Simulation summary

orthorhombic ordered Si0.5Ge0.25Sn0.25 (space group Pmm2, #25), +4.5% biaxial strain in the (001) plane, other dimensions held by PET-OMAD-S (machine-learned potential) → lowest ω_opt(Γ) (< 0 if imaginary) 82.22 1/cm
orthorhombic ScZn2Ga (space group Cmcm, #63) by PET-OMat-S (machine-learned potential) → lowest ω_opt(Γ) (< 0 if imaginary) 78.25 1/cm